1. Na2SO3 [P-3]: PBE0 calculated band-gap energy 7.2 eV